First-principles data

intermetallic TiFe2Rh(110) slab (F-43m, #216), 6.2 Å film / vdW-DF (remark: doubtful) / net moment 1.13 μB/atom
intermetallic RhCo (P-3m1, #164) / SOGGA / net moment 0.88 μB/atom
AuCoF6 (P-1) / r2SCAN+rVV10 / net moment 0.50 μB/atom
MnZnF4 (P21/c), (010) surface, 7.2 Å film / LDA+U (remark: not the ground state) / net moment 0.83 μB/atom
β-uranium sesquinitride / PBEsol+SOC / net moment 0.49 μB/atom
LaFeCoAsN (Cmc21) / DFT (r2SCAN) / net moment 0.89 μB/atom
Al2V2O7 (C2/c), (001) surface, 14.5 Å film / DFT (r2SCAN) / net moment 0.18 μB/atom
gadolinium ruthenium oxide GdRuO4 (P2_1/c, #14), (001) surface plane, 3.6 Å film / DFT-PBEsol (remark: not the ground state) / net moment 1.33 μB/atom
intermetallic MnFe7 (I4/mmm, #139) / PBEsol+SOC / net moment 1.95 μB/atom
intermetallic FePt3(0001) slab (P6_3/mmc, #194), 8.9 Å film / DFT-PBEsol / net moment 1.05 μB/atom
intermetallic Ti2Pd2In, (100) thin film, about 11 Å thick (on the ordered crystal's own axes), with Pt for the outermost Pd / DFT-PBEsol (remark: doubtful: the cells may be in different spin or electronic states, so their differences needn't come from the stated change) / net moment 0.13 μB/atom
intermetallic Co2PtNi3Al6, (100) thin film, about 12 Å thick ({102} on the underlying tetragonal axes), with Cu for the outermost Co / DFT (r2SCAN) / net moment 0.08 μB/atom
rubidium chromium iodide RbCrI3 (C2/m, #12) / DFT (r2SCAN) / net moment 0.80 μB/atom
magnesium molybdenum fluoride MgMoF6 (C2/m, #12) / r2SCAN+D3(BJ)+SOC / net moment 0.25 μB/atom
intermetallic Co2NiGa (P4/mmm, #123) / SCAN / net moment 0.78 μB/atom
Y2MnAsO8 (I-4m2), (100) surface, 10.6 Å film / r2SCAN+rVV10 / net moment 0.17 μB/atom